DFT results

## gas-phase reaction RuCpEt(CO)2 + H2 → RuCpH(CO)2 + C2H6
transition-state theory on CCSD(T)//PBE0-D3(BJ) results
remark: not checked against measurements; oxidative addition wasn't searched
common logarithm of the pseudo-unimolecular rate constant in s⁻¹ at 200 °C with the co-reactant at 100 Pa: -18.7
common logarithm of the pseudo-unimolecular rate constant in s⁻¹ at 300 °C with the co-reactant at 100 Pa: -14.7
common logarithm of the pseudo-unimolecular rate constant in s⁻¹ at 400 °C with the co-reactant at 100 Pa: -11.9